First-principles data

PBEsol on rescaled r2SCAN geometries predicts that a free-standing 1.14 nm thick (001) film of TaP (tantalum phosphide) in I4₁md, tetragonal (asymmetric slab of 8 atomic layers, ordered Cl adlayer (9 atoms/nm²) on the Ta-terminated top surface, 300 K, transport along the higher-conductivity in-plane <100> direction) (remark: not checked against measurements; for the clean film: functionals differ widely on its moments) has a ballistic conductance relative to the clean film along the same crystal direction of 0.676.